Simulation summary

At the ωB97M-V/SMD//B3LYP-D4 level, the oxidation of the Si–Ge bond in the SiGe cluster model SiH2(OH)-GeH3 by H2O2 in aqueous solution (3 additional explicit water molecules, 1 M etchant, stepwise oxidation) (remark: this method missed its lab check; ωB97M-V's barriers for Ge and SiGe are far above those from measured etch rates) shows an effective activation Gibbs energy at 25 °C (maximum rise above the lowest preceding minimum, reactants included) of 89.5 kJ/mol, a common logarithm of the transition-state theory (TST) rate per bond per second in 1 molar etchant at 25 °C of -2.9 and a log k_2 (Eyring, per bond, k_2 in M⁻¹ s⁻¹, 25 °C, infinite dilution) of -2.9.
At the HSE06 hybrid DFT level, As at the Sb position in zincblende GaSb (each chemical potential set to the energy per atom of the pure element) (remark: an unsure finite-size correction; not checked against measurements) shows an energy of defect formation with the Fermi level at the gap centre of -0.28 eV, a thermodynamically stable charge state at E_F = E_VBM + E_g/2 of 0.00 e and a defect formation energy of the 0 charge state for E_F at the valence band edge of -0.28 eV.
According to ωB97X-D3(BJ), the first-order saddle point on the gas-phase protolysis pathway from ZrCl4 + H2O2 to Zr(OOH)Cl3 + HCl (singlet PES) has a H-Cl distance (forming bond) of 1.42 Å and a MBO(H···Cl) for the bond being formed of 0.67.
At the B2GP-PLYP-D3(BJ)//ωB97X-D3(BJ) level, the gas-phase dissociation LaCl2(NEtMe) → LaCl(NEtMe) + Cl (remark: not checked against measurements) shows a bond cleavage energy at 0 K of 5.41 eV.
At the r²SCAN on r²SCAN+rVV10 geometries level, reacted HBr (split into Br (on Ru) and H (on Ru)) on (0001) face of ruthenium with 25% of its hcp hollows filled by oxygen in a 2×2 superstructure (coverage 0.99 × 10¹⁴ cm⁻²) (remark: other products may be lower) shows a work function of the adsorbate-covered surface of 5.07 eV.
According to r²SCAN+rVV10, the reaction Sr-O + H2O → Sr-OH + H-O of one molecule with one Sr-O bond in SrTiO3 (amorphous) (at one 2.41 Å bond picked for a low product, with the attacked Sr bonded to 7 O, and the leaving O to 1 Ti and 3 Sr at angles of 98°, 112° and 116° to the bond, at the transition state) (remark: a learned potential made the glass; other bonds change too; the attacked bond doesn't fully break) has a magnitude of the imaginary frequency with all other glass atoms fixed of 251 1/cm, a distance of the departing oxygen atom from the attacked strontium atom of 2.55 Å, a Sr(attacked)–O(molecule) distance of 2.43 Å, a distance between the attacking molecule's oxygen and the transferring hydrogen of 1.13 Å and an O(leaving)–H(transferred) distance of 1.34 Å.
At the r²SCAN+rVV10 level, Hf(OiPr)4 adsorbed on amorphous SiO2 with 4.1 OH per nm² (undissociated, 0.34 molecules/nm²) (remark: one small patch, and a learned potential made the glass; the surface is metastable, as it has a lower form; at best metastable, as a reacted form is lower in r2SCAN+rVV10) shows a d_min(Hf_ads-O_surf) of 2.42 Å, a min. d(H···O), H-bond with surface O-H as the donor of 1.57 Å, a largest Hf-O bond length change, adsorbed minus free molecule of 0.087 Å and a largest C-O bond length change, adsorbed minus free molecule of 0.027 Å.
At the r²SCAN+rVV10 level, wurtzite Al0.67Sc0.33N doped with 12.5% Lu on the cation sites (zero stress, one Al26Sc16Lu6N48 special quasirandom structure (SQS)) shows a ρ of 4.485 g/cm3, an effective polar phonon frequency perpendicular to c of 583 1/cm and an effective polar phonon frequency along c of 440 1/cm.
At the ωB97M-V//r²SCAN+rVV10 level, the reaction Al* + 3 F* + SiH4(g) → Al vacancy + AlHF2(g) + SiH3F(g) at a top Al atom (originally bonded to 3 F and 3 O) on α-Al2O3(0001) slab with a fluorinated surface holding 10.2 F per nm² (1.37 nm² cell of a rebuilt version of the surface) (remark: r2SCAN+rVV10 missed its lab check on which materials etch; the starting site has a lower form; the surface has many rebuilt forms, and lower ones may exist) shows an overall energy of reaction per atom etched of 4.99 eV.
At the ωB97M-V/C-PCM//B3LYP-D4 with no outer waters and a literature proton hydration energy level, the loss of H⁺ from the neutral complex [Sn(OH)4(H2O)2] to give [Sn(OH)5(H2O)]⁻ in water (remark: the same calculation in ωB97M-V/SMD missed its lab check) shows an ionisation constant pKa at 25 °C of 5.6.
At the HSE06 on r²SCAN geometries level, an O atom (bonded to 2 In and 1 Ga; 3.41 Å from the defect) at an O vacancy holding two H (charge 0; as two H on metals; the missing O was bonded to 1 Ga and 2 Zn; nearest metals Ga at 1.8 Å, Zn at 2.0 Å, Zn at 2.8 Å, In at 2.9 Å and Ga at 3.7 Å) in low-density amorphous InGaZnO4 (4.75 g/cm³) (remark: such values missed their lab check; a learned potential made the glass; the sign means little, as η is near 1) shows a ¹⁷O NMR quadrupolar coupling parameter C_Q of -4.19 MHz.
At the ωB97M-V//r²SCAN+rVV10 level, the reaction aniline → NHPh* + H* (by N-H scission, opening one of the surface's Si-Si bonds) on (2×1)-reconstructed Si(100) with each dimer capped by one NH2 and one H (NH2 groups all on the same side of the row) (1.18 nm² periodic slab model) (remark: r2SCAN+rVV10 missed its lab check on barriers; the saddle covers only part of the step) shows a barrier height measured from the adsorbed state of 1.22 eV and a transition-state energy relative to the separated reactants of 0.54 eV.
At the one-shot HSE06 on r²SCAN+rVV10 orbitals and geometries level, an unsupported (010) nanosheet comprising 6 cationic layers of orthorhombic Pca21-Hf0.5Zr0.5O2 (polarization along the c axis, alternating Hf/Zr layers, coverage of 1 H2O per 27 Å² on each surface) (remark: not checked against measurements; sensitive to the arrangement of H; the k-mesh can miss a band edge) shows a bulk-referenced electron affinity (average of the two surfaces) of 1.83 eV.
At the optB88-vdW//rev-vdW-DF2 level, cyclo-C(CCH)CHCHCHCH/CoAl(110) (Al/Co termination) (remark: the same calculation in rev-vdW-DF2 missed its lab check) shows a formation energy (reference species: CH4(g), H2(g)) of 7.18 eV.
At the r²SCAN on HSE06 geometries level, B at the Si position in 4H-SiC (4H polytype, charge 0, spin 1/2, on the hexagonal site of Si, about Cs symmetry, nucleus: C with 3 Si at 1.86 Å, with the most spin) shows a site spin magnetisation (Voronoi-cell integration) of 0.555 electrons.
According to DFT-LDA, Zn-substituted polar orthorhombic ZrO2 with Zn on 3.12% of cation sites and 1.56% of the O sites vacant to compensate it (film orientation (111), biaxial strain -2%, alloy model: one Zr31ZnO63 SQS, domain state: single, tensor axes: 1 = long axis, 3 = P direction from the fluorite reference) (remark: not checked against measurements) has a piezoelectric constant e33 of -2.52 C m⁻², a piezoelectric constant e31 of -1.07 C m⁻², a piezoelectric constant e32 of -2.11 C m⁻², a piezoelectric constant e15 of -0.14 C m⁻² and a piezoelectric constant e24 of 0.73 C m⁻².
At the r²SCAN + harmonic transition-state theory level, S interstitial migration in Ir (Fm-3m) (H2S and H2 partial pressures of 1 bar each, dilute-solution approximation, compound formation neglected) (remark: not checked against measurements; the small cell strains the interstitial, raising its energy; the small cell strains the saddle, raising its energy) shows a log10 P (permeability in atoms/m/s, T = 100 °C) of -76.7, a log10 P (permeability in atoms/m/s, T = 400 °C) of -33.8 and a log10 P (permeability in atoms/m/s, T = 800 °C) of -13.8.
According to r²SCAN-D4/SMD//B3LYP-D4, the aqueous cleavage of the Si-O bond of Si(OH)2-O in the ring Si(OH)2O(SiH2O)2 (a cluster model of strained SiO2) by acid hydrolysis with H3O⁺ (microsolvated by 3 extra waters, 1 mol/L etchant, associative route) (remark: this method missed its lab check; probably too high, as the hydronium must stay beside the bond) has a reactant-complex free energy at 25 °C, referenced to the free reactants of 28.0 kJ/mol, a ΔG(INT1, adduct) at 25 °C relative to separated reactants of 68.6 kJ/mol, a ΔG(IM2) relative to isolated reactants (adduct, T = 25 °C) of 89.0 kJ/mol and a ΔG of the product complex vs. separated reactants (25 °C) of 29.2 kJ/mol.
At the HSE06 hybrid DFT level, interstitial S inside the layer in free-standing monolayer 1T-HfS2 (remark: a further charge may be stable) shows a one and only stable charge state of 0.00 e.
According to scalar-relativistic PBE0, the germanium–ruthenium neutral-atom pair in isolation (lowest-energy state found, with respect to the isolated atoms) (remark: not checked against measurements) has an interatomic potential energy U(r) at r = 0.3 Å of 8831.1 eV, an interatomic potential energy U(r) at r = 0.35 Å of 5909.8 eV, an interatomic potential energy U(r) at r = 0.4 Å of 4101.9 eV, an interatomic potential energy U(r) at r = 0.45 Å of 2963.6 eV, an interatomic potential energy U(r) at r = 0.5 Å of 2145.7 eV and an interatomic potential energy U(r) at r = 0.6 Å of 1124.0 eV.
At the r²SCAN+rVV10//rev-vdW-DF2 level, Al(Me-amd)(CH3)2 adsorbed on Ni(111) (Me-amd: N,N'-dimethylacetamidinate) (remark: the same calculation in rev-vdW-DF2 missed its lab check) shows an adsorption energy (negative values indicate binding) of -2.11 eV and a formation energy ΔE_f with respect to solid aluminum and gaseous CH4, NH3 and H2 of 3.15 eV.
According to r2SCAN meta-GGA, HfO2 in the polar orthorhombic Pca2_1 phase ((001) thin film, +1% biaxial misfit strain, collective polarization reversal with the roles of the polar and spacer layers interchanged) (remark: not checked against measurements) has an energy barrier for polarization reversal of 85.0 meV per formula unit and a ferroelectric polarization P_s along c, half of the total reversal 2P_s of 48.4 μC cm⁻².
According to HISS + one-dimensional multiphonon theory with HSE06 coupling, Ge on N's site in β-Si3N4 (P63/m) (on the N site with 3 Si neighbours at a mean 1.73 Å, net spin 0 μB at charge +1 and 1 μB at charge 0) (remark: one charge is never the lowest (negative U); other routes probably dominate; depends on where the coupling is taken; such values missed their lab check badly, and real capture can be far faster) has an electron capture cross-section σ_n at 300 K via direct multiphonon emission, defect charge q = +1 before capture of 1.2e-15 cm².
According to HSE06 on r²SCAN geometries, an O atom (bonded to 1 In and 3 Zn; 2.68 Å from the defect) at interstitial H (charge -1; as H on metal; nearest metals Zn at 1.6 Å, Zn at 1.7 Å, Zn at 2.6 Å, Zn at 2.6 Å and Zn at 2.8 Å) in amorphous In-Zn oxide (In:Zn = 1:3) (remark: such values missed their lab check; a learned potential made the glass; usually not the lowest form at this charge; includes a lasting rearrangement of the glass) has a ¹⁷O NMR quadrupolar coupling parameter C_Q of 2.71 MHz.